[GGA-PBEsol] cubic ordered SnSe0.25S0.75 [Pm-3m, no. 221]: highest zone-centre vibration of the computed cell = 107.4 cm⁻¹